compound  symmetry  system  theory  remark  result
Tl$_{2}$Bi$_{2}$SnO$_{6}$  P$\bar{3}$, no. 147  -  r2SCAN+rVV10  -  single-layer electron affinity 1.97 eV; layer thickness d (between outermost atomic centres) 5.74 Å; layer strain upon isolation from the bulk 0.0 %; d$_{interlayer}$ (bulk) 7.13 Å; shortest interatomic distance between layers 3.65 Å
Na$_{3}$NbS$_{4}$  Fdd2, no. 43  (100) facet, terminated by S over a half-occupied layer of S and S, from the bulk band edges  HSE06 hybrid DFT  -  electron affinity 3.74 eV
baddeleyite-type HfO$_{2}$  -  nearest-neighbor S$_\text{O}$–V$_\text{Hf}$ pair  HSE06 hybrid DFT  S_O–v_Hf can rearrange into a lower defect; the host may rearrange around v_Hf(-2)  pair binding energy (isolated defects minus complex) for (S$_\text{O}$-V$_\text{Hf}$)$^{2-}$ from S$_\text{O}^{0}$ + V$_\text{Hf}^{2-}$ 4.69 eV
α-V2O5  Pmmn  interstitial O  HSE06 hybrid DFT  further charges may be stable  (0/2-) transition level above the valence band 2.82 eV; (0/2-) transition level below the conduction band 0.45 eV
alpha-AlF3  R-3c  interstitial H  r2SCAN with HSE06 band edges  -  (1+/0) donor level above the valence band 6.64 eV; donor ionization energy (1+/0) 3.87 eV; acceptor ionization energy (0/1-) 8.02 eV; (0/1-) acceptor level below the conduction band 2.49 eV
MgZn$_{2}$N$_{2}$  P$\bar{3}$m1, no. 164  Zn$_\text{i}$, Δμ from equilibrium with the host's decomposition products  r2SCAN with HSE06 band edges  further charges may be stable  defect formation energy E^f for a mid-gap Fermi level 2.34 eV
Nd$_{3}$Si$_{2}$S$_{8}$Br  C2/c, no. 15  (110) facet, terminated by a half-occupied layer of Br over Nd, from the bulk band edges  r2SCAN meta-GGA  4f levels left out  ionization potential (IP) 6.52 eV
YNi$_{2}$B$_{2}$  C2/c, no. 15  (310) facet, terminated by NiB$_{2}$ over Y  r2SCAN meta-GGA  -  surface energy γ 2.16 J/m2
W$_{2}$MoSe$_{2}$S$_{4}$  P$\bar{6}$m2, no. 187  V$_\text{Mo}$  HSE06 hybrid DFT  -  acceptor ionization energy (0/1-) 0.93 eV; (0/1-) acceptor level below the conduction band 0.55 eV
CuF$_{3}$  C2/m, no. 12  -  r2SCAN+rVV10  -  energy above the convex hull 59 meV per atom; cohesive energy 3.34 eV atom⁻¹; density ρ 4.24 g/cm³
Ba$_{2}$AlS$_{4}$  P$\bar{1}$, no. 2  (010) facet, terminated by Ba over Ba and 3 S  r2SCAN+rVV10  -  perpendicular relaxation of the outermost barium atoms away from the slab's central plane -0.44 Å
M'-YTaO$_{4}$  -  H$_\text{i}$  HSE06 hybrid DFT  -  (1+/1-) transition level above the valence band 4.16 eV; (1+/1-) transition level below the conduction band 1.52 eV
4H-SiC  P63mc  C on Si's site next to S on C's site  HSE06 hybrid DFT  C_Si–S_C can rearrange into a lower defect  (1+/0) donor level above the valence band 2.35 eV; donor ionization energy (1+/0) 0.79 eV
CaCr(PO$_{4}$)$_{2}$  C2/m, no. 12  (001) facet, terminated by a half-occupied layer of Ca over O  r2SCAN meta-GGA  -  sphere-integrated magnetisation of the outermost chromium atoms 1.69 Bohr magnetons
Y$_{6}$Ni$_{20}$P$_{13}$  P$\bar{6}$, no. 174  (21$\bar{3}$0) facet, terminated by Y over Ni, Y and P and, on the other side, terminated by YNiP over NiP and P  r2SCAN meta-GGA  -  average surface formation energy 1.82 J/m2; mean surface stress (f$_{xx}$ + f$_{yy}$)/2 (tension positive) 0.5 N/m
SmRuSi  P4/nmm, no. 129  (103) facet, terminated by Si (out of RuSi) over Sm, Ru (out of RuSi) and RuSi  r2SCAN meta-GGA  -  perpendicular relaxation of the outermost silicon atoms away from the slab's central plane -0.22 Å
Cu$_{2}$CdGeTeSe$_{3}$  Cm, no. 8  N$_\text{Te}$  DD-RSH-CAM  -  acceptor ionization energy (0/1-) 0.04 eV; (0/1-) acceptor level below the conduction band 1.02 eV
Sr$_{2}$VN$_{3}$  C2/c, no. 15  Sr$_\text{i}$  r2SCAN with HSE06 band edges  further charges may be stable  number of unpaired electrons in the +2 charge state 0.00; number of unpaired electrons in the +1 charge state 1
AgCd2GaSe4  I-42m  Cd vacancy, in the growth that favours it most  r2SCAN+rVV10 with HSE06 band edges  further charges may be stable  defect formation energy E^f for a mid-gap Fermi level 1.27 eV
cubic ZnIn2S4  Fd-3m  Zn on In's site  r2SCAN with HSE06 band edges  -  (3+/1-) transition level above the valence band 0.70 eV; (3+/1-) transition level below the conduction band 1.66 eV
Cu$_{2}$ZnSiSe$_{2}$S$_{2}$  Fmm2, no. 42  (010) facet, terminated by a half-occupied layer of Cu over Se, from the bulk band edges  r2SCAN meta-GGA  -  ionization potential (IP) 5.42 eV
Nd2CdGe2  P4/mbm  (201) surface, ending in Ge over Nd  r2SCAN meta-GGA  -  WF 3.61 eV
GaGeO$_{3}$  P$\bar{3}$1m, no. 162  (10$\bar{1}$0) facet, terminated by GaO$_{2}$ over Ge$_{2}$O$_{2}$, from the bulk band edges  HSE06 hybrid DFT  -  ionization potential (IP) 7.51 eV
InSbTe$_{3}$  R3m, no. 160  -  HSE06 hybrid DFT  -  calculated bandgap in the monolayer limit 0.66 eV
Cu$_{2}$Zn$_{0.25}$Mg$_{0.75}$SiSe$_{4}$  Pmn2$_{1}$, no. 31  substitutionally disordered alloy  HSE06 hybrid DFT  -  calculated E$_{g}$^SOC 1.96 eV; calculated band-gap bowing 0.10 eV
Mg(NO$_{3}$)$_{2}$·2H$_{2}$O  P2$_{1}$/c, no. 14  (001) facet, terminated by O over a half-occupied layer of O and N, from the bulk band edges  r2SCAN+rVV10  -  electron affinity 4.29 eV
SrBi2O6  P63/mcm  (0001) surface, ending in half a plane of Sr over 3 O  r2SCAN meta-GGA  -  surface energy γ 0.73 J/m2
ErNiSn  Pnma, no. 62  (101) facet, terminated by Er over ErNiSn  r2SCAN meta-GGA  -  surface energy γ 1.19 J/m2
TiSi  Cmcm, no. 63  (111) facet, terminated by Si over Ti  r2SCAN meta-GGA  -  surface energy γ 1.59 J/m2
Cs3CoBr5  I4/mcm  (101) surface, ending in half a plane of Br over Br and Cs, from the bulk band edges  HSE06 hybrid DFT  -  ionization potential (IP) 7.03 eV
BaTeO$_{3}$  P2$_{1}$/m, no. 11  F$_\text{O}$, Wyckoff site 2e at 0.85, 0.25, 0.89, growth conditions giving the lowest defect formation energy  r2SCAN with HSE06 band edges  -  E$_{form}$ at the VBM (q = +1) -1.42 eV; E$_{form}$ at the VBM (q = -1) 4.36 eV
Hf$_{4}$C$_{3}$O  Cmmm, no. 65  (201) facet, terminated by Hf$_{4}$C$_{3}$O over Hf$_{4}$C$_{3}$O  r2SCAN meta-GGA  -  WF 2.84 eV